Calculated properties

r2SCAN predicts that SmCd3 [R-3m, No. 166] (remark: 4f moments left out) has a net magnetic moment μ of 0.00 μ_B/atom.